We ran DFT (PBEsol) on a La2PdIn2(110) slab [C2/m, monoclinic] (11.2 Å film) and found that its density of states within about 0.2 eV of the Fermi energy is 0.870 states/eV per atom.

We ran DFT (r2SCAN) on a two-dimensional crystal of SnSSe [P2/m, monoclinic] (2 layers) and found that its E_vac − E_VBM is 6.46 eV.